{"compound": "Fr2NaLi3P2", "space_group": "Pm", "method": "DFT-HSE06", "alloy formation enthalpy from the Pmmn parent compounds FrNa2P and FrLi2P [meV atom⁻¹]": 30.09}